When an unsupported (-111) nanosheet comprising 6 cationic layers of m-ZrO2 (P21/c) (clean surfaces, 1 Sr substituting for Zr and 1 O vacancy per 44 Å² cell, dopants in the subsurface (second) cation layer) is calculated with LDA on r2SCAN+rVV10 geometries (remark: the same calculation in r2SCAN+rVV10 missed its lab check; includes a move of the O vacancy to the surface), the segregation energy from the film's middle (negative if favorable) is -0.959 eV per Sr.